Simulation summary

With rev-vdW-DF2, we obtain for a bilayer of GaSe-type Ga2SSe (Se-Ga-Ga-S from the bottom) on H-MoTe2 in AbA CaaC stacking (atomic planes listed from the bottom, A/B/C for anions, layers strained to share one in-plane unit cell) (remark: not checked against measurements; sensitive to the choice of valence shells) an energy relative to AbA BccB stacking of 8.93 meV per unit cell and a spacing of the atomic planes bounding the van der Waals gap of 3.385 Å.
Calculations on PtAl [P2₁3, #198] with PBEsol + non-self-consistent spin-orbit coupling on rescaled r2SCAN geometries (remark: not checked against measurements) yield a bulk ballistic G/A along [001] (T = 300 K) of 0.198 ×10¹⁵ S/m².
Calculations on Sr_Al in w-AlN (charge -1, atom: N with 3 Al at 1.82 Å and 1 Sr at 2.30 Å, 2.3 Å from the defect) with HSE06 ΔSCF on r2SCAN geometries (remark: such values missed their lab check) yield a N 1s core-level shift (CLS) referenced to the ideal bulk crystal of -1.63 eV.
With HSE06 ΔSCF on r2SCAN+rVV10 geometries, we obtain for a Si atom (in SiH3; bonded to 3 H, and to 2 Zr of the surface) of reacted Si2H6 (split into SiH3 (on O) and SiH3 (on Zr)) on pristine (-111) facet of m-ZrO₂ (adsorption density 0.75 nm⁻²) (remark: its lab check passed, but had no case like this; other products may be lower) a BE(Si 2p3/2) relative to E_vac of the surface prior to adsorption (single-line experimental calibration) of 104.28 eV.
With r2SCAN+rVV10, we obtain for EtOH adsorbed on a free sheet of graphene (non-dissociative adsorption, θ = 0.77 nm⁻²) a surface preparation energy (distortion to the adsorption geometry) of 0.00 eV, an adsorbate contribution to the deformation energy of 0.00 eV, an interaction energy of the strained adsorbate and surface in the distortion/interaction analysis of -0.29 eV and a dispersion component of the adsorption energy from the nonlocal correlation functional of -0.17 eV.
With rev-vdW-DF2//PBE0-D3(BJ), we obtain for the gas-phase reaction RhF6 → RhF5 + F (remark: not checked against measurements) a reaction enthalpy at 298 K of 296.9 kJ/mol.
With transition-state theory on rev-vdW-DF2//r2SCAN+rVV10 (no better than guessing on published processes), we obtain for the initial uptake of HfCl4 after the inhibitor trimethoxy(propyl)silane (100 Pa; a layer with a one-molecule gap in each cell wherever it stays) on bare Cu(111) versus amorphous SiO2 with 4.1 OH per nm² (precursor at 10 Pa) (remark: this method missed its lab check on sticking probabilities; first steps on ideal surfaces, not a film's selectivity; one patch of a glass that a learned potential made; the limits are for a further step that takes 1 s or no time; the slab has a lower form; this approach missed its lab check on selectivity) a lower bound on log10 of the ratio of uptake rates, Cu(111) to SiO₂, at 150 °C of -8.7, a lower bound on log10 of the ratio of uptake rates, Cu(111) to SiO₂, at 250 °C of -9.8, a lower bound on log10 of the ratio of uptake rates, Cu(111) to SiO₂, at 350 °C of -10.1, an upper limit of the log10 uptake-rate ratio Cu(111)/SiO₂ at 150 °C of 0.1, an upper limit of the log10 uptake-rate ratio Cu(111)/SiO₂ at 250 °C of 0.4 and an upper limit of the log10 uptake-rate ratio Cu(111)/SiO₂ at 350 °C of 0.9.
With r2SCAN+rVV10, we obtain for an O atom (in C7H12HfNO2; bonded to O and Hf) of the adsorbed product of the step O-Hf(C5H5)(NMe2)2* + H2O2 → O-Hf(C5H5)(NMe2)(OOH)* + HNMe2 (earlier: HfCp(NMe2)3 binds at O-H and loses NMe2 as HNMe2) on (101) face of alpha-cristobalite SiO₂ carrying 4.9 hydroxyls per square nanometre as single silanols (adsorption density 0.61 nm⁻²) (remark: the product may have lower forms) a bond distance R(O–O) of 1.48 Å, an O-Hf bond distance of 1.99 Å and a z coordinate relative to the highest non-hydrogen atom of the slab without adsorbate of 2.4 Å.
Calculations on the reaction Ta(CH3C(CH2)(CH3)N)* → Ta* + CH3C(CH2)(CH3)N* on N-terminated ε-TaN(10-11) with harmonic transition-state theory on optB88-vdW//rev-vdW-DF2 (remark: the same calculation in rev-vdW-DF2 missed its lab check on barriers) yield a log₁₀ of the forward rate constant k_f (s⁻¹) at 200 °C of 1.1, a log₁₀ of the forward rate constant k_f (s⁻¹) at 300 °C of 3.1, a log₁₀ of the forward rate constant k_f (s⁻¹) at 400 °C of 4.6 and a log10 of the reverse rate constant in s⁻¹ at 300 °C, per site at unit coverages of 9.0.
Calculations on a Ga atom (bonded to 4 O; 3.28 Å from the defect) at an O vacancy (charge 0; the missing O was bonded to 1 In and 2 Ga; nearest metals In at 1.1 Å, Ga at 1.5 Å, Ga at 3.2 Å, Ga at 3.3 Å and Ga at 3.4 Å) in amorphous mixed oxide of indium, gallium and zinc in the atomic proportions 1:4:1 with LAK on r2SCAN geometries (remark: such values missed their lab check; a learned potential made the glass; includes a lasting rearrangement of the glass) yield a ⁷¹Ga quadrupole coupling C_Q (eQV_zz/h) of -15.4 MHz.
Calculations on a Si atom (in C3H9Si; bonded to 3 C, and to 3 Co of the surface) of reacted SiHMe3 (split into C3H9Si (on Co) and H (on Co)) on uncovered (0001) face of cobalt (adsorption density 1.19 nm⁻²) with RPBE ΔSCF on r2SCAN+rVV10 geometries (remark: not checked against measurements; other products may be lower) yield a core-level Si 2p3/2 binding-energy shift (relative to Si bonded to H and 3 C in gaseous SiHMe3, after adding the adsorbate-free surface's work function) of -1.68 eV.
With r2SCAN+rVV10, we obtain for Cr adatom on free-standing monovacancy graphene (one C atom missing) (remark: not checked against measurements; leaving the opening costs more) an E_b for penetration through the sheet, from the landing site of 3.30 eV.